Simulation summary

1. PtRu6Nb5 (Immm), (001)-oriented surface, thickness t = 6.3 Å: HISS (remark: doubtful: it includes the strain energy of another functional's geometry) surface energy per unit area 3.1 J/m²
2. AuAg3S2 (Ibam), (010)-oriented surface, thickness t = 19.0 Å: HSE06 calculated band gap 1.8 eV
3. VTaO4 (C2/m), neutral Ta vacancy, 36-atom cell: HSE06 calculated ε(lowest unoccupied) − ε(highest occupied) 1.006 eV, net μ_spin per cell 7 Bohr magnetons, maximum site-projected spin moment 1.556 Bohr magnetons
4. Au2Ag (I4/mmm), Cd substituting for Ag, 1 in 9: r2SCAN lattice parameter a 2.873 Å, lattice parameter c 12.73 Å, mean distance between the dopant and its 12 nearest neighbours 2.913 Å, relative variation of the volume per atom 0.544 %